First-principles data

Q: What does PBEsol on r2SCAN+rVV10 geometries give for a t-ZrO$_{2}$ (100) slab in vacuum (P42/nmc, 8 cation layers) (planes indexed using lattice constants 3.6, 3.6, 5.2 Å, after adsorption of 1 HF on each face of the 37 Å² cell) (remark: not checked against measurements)?
A: The E$_{surf}$ (mean of both faces, relative to the crystal and free HF at 0 K) is 0.42 J/m2, the E$_{form}$ from bulk monoclinic P21/c and free molecular HF at 0 K is 202.6 meV per cation and the total energy of the corresponding bulk phase relative to the bulk m-phase (P21/c) is 78.7 meV per cation.